DFT results

## rutile TiO$_{2}$ with 4 Ti replaced by Si in a supercell of 8 formula units, stress-free monoclinic Cm structure, one SQS configuration, indexed on the ideal rutile cell with a ≤ b
r2SCAN+rVV10 results
remark: not checked against measurements; the cell is polar, so this may be a frozen ferroelectric's response; undoped rutile TiO2 comes out much too soft; includes local shifts around the defects
ionic polarization from formal charges: 10.9 μC/cm²